* GeSb2SeTe3, isolated sheet, biaxially strained in plane by -0.5%: PBE (remark: doubtful) E_vac − E_CBM 4.1 eV
* BaCaF2Br2 (R3m): SevenNet-l3i5 (machine-learned potential) (remark: without LO-TO splitting) highest Γ-point phonon frequency 285 cm-1
* TiZrPb2O6 (R3m): LDA (remark: doubtful) mean nearest-neighbour (NN) spacing 2.047 Å, shortest Pb nearest-neighbor distance 2.447 Å
* Ti7ZrN4 (Cm), biaxial ε∥ = +2%, (001) plane: LDA near-Fermi-level density of states (DOS, window half-width ≈ 0.4 eV) 0.553 states/eV per atom
* H2CdO2, isolated sheet, biaxially strained in plane by +1%: PBEsol ionization potential (IP) 4.4 eV
* In8P7As (R3), -3.6% uniaxial strain along [0001], other dimensions held: PBE0@PBE (remark: doubtful: the step to a band edge, which was taken from another method's bands, may not hold here) calculated min. direct gap 0.452 eV
* SnPbSr2O6 (I4/m), under an applied pressure of 6 GPa: mBJ (remark: doubtful) orientationally averaged effective hole mass (harmonic average) 0.928 m_0
* Ni3PtGeSi3 (Pm): SevenNet-0 (machine-learned potential) (remark: without LO-TO splitting) highest Γ-point phonon frequency 359 cm-1
* ZrTi2TaVN5 (Imm2), -1.5% uniaxial strain along [001]: r2SCAN near-Fermi-level density of states (DOS, window half-width ≈ 0.2 eV) 0.442 states/eV per atom, spin polarization near EF 14.27 %, maximum site-projected spin moment 1.813 Bohr magnetons
* SnHf2S3Se3, isolated sheet, biaxially strained in plane by -3%: PBEsol (remark: doubtful) E_vac − E_CBM 5.6 eV
* GaAlN2 (R3m): PBE lattice parameter a 3.164 Å, cell parameter along the c axis 15.50 Å, mass density 4.622 g/cm^3, mean nearest-neighbour (NN) spacing 1.918 Å
* 4H-SiC (P63mc), -1.2% biaxial strain in the (0001) plane: Tersoff (force field) strain energy Es 5.686 meV atom⁻¹, direction-averaged in-plane stress σip (positive for tension) -7.469 GPa
* Mn6Pt5Cu (Pmmm): PBE (remark: doubtful) formation enthalpy -0.3 eV atom⁻¹
* Ti2SrBaO6 (Amm2), biaxial ε∥ = +1.5%, (001) plane: PET-MAD-S 1.6 (machine-learned potential) average volume per atom 13 Å^3/atom
* CoPd3Si4 (Pm), +2.4% biaxial strain in the (001) plane, other dimensions held: PET-MAD-S 1.6 (machine-learned potential) strain energy Es 16.69 meV atom⁻¹, direction-averaged in-plane stress σip (positive for tension) 7.570 GPa
* B1 HoAs, biaxial ε∥ = -3%, (110) plane: revTPSS (remark: not the ground state) calculated energy band gap 0.0 eV
* WC-type TaN, biaxial ε∥ = -3%, (0001) plane: PBEsol strain perpendicular to the (0001) plane 1.235 %
* W2SSe3 (P-3m1), P-3m1 atomic arrangement with 5% mixed pairs: SevenNet-0+D3(BJ) (machine-learned potential) configurational energy relative to the ordered P-3m1 structure containing 20% unlike pairs 0.951 meV atom⁻¹
* CuZr (Pm-3m), -3% biaxial strain in the (111) plane: PBE average volume per atom 17 Å^3/atom
* HfZrWMo3 (R3m), -1.5% biaxial strain in the (0001) plane: r2SCAN near-Fermi-level density of states (DOS, window half-width ≈ 0.2 eV) 0.463 states/eV per atom
* hexagonal GeO2, biaxial ε∥ = +3%, (0001) plane: LAK CBM effective mass 0.40 m_0
* Nb2O5 (Cmmm), +2% axial strain along [001] at fixed cross-section: r2SCAN (remark: doubtful) CBM effective mass 0.43 m_0; vs experimental value: Nb2O5 (α): electron mass = 4 m_e (oxygen-deficient, n-type, Seebeck effect)
* InOCl, isolated sheet, biaxially strained in plane by +2.4%: optB88-vdW (remark: without LO-TO splitting) highest Γ-point phonon frequency 556 cm-1
* Be2Li2SiS (P4mm): LDA (remark: doubtful; without LO-TO splitting) highest Γ-point phonon frequency 605 cm-1